Calculated properties

HISS run on unsaturated bond on a Si atom bonded to three other Si atoms, close to the interface of Al2O3 on Si(001), 0.9 Å into the Si from interface 1, the upper (001) face of Si against Al2O3, total charge +1, reaction: Si-H + H in a bond of the channel → bare Si + H2 (remark: one path at one site in one model; an end point may not be fully relaxed; the path dips below its end; the same calculation in HSE06 missed its lab check) finished: E_final − [E(isolated DB⁰) + E(H2, gas) + E(h⁺ at Si VBM)] = 0.15 eV